## an extra Au atom in amorphous HfSiO4, charge 0, mean over cells' lowest sites
r²SCAN results
remark: this method missed its lab check; a learned potential made the glass
shortest interatomic distance from Au: 2.40 angstrom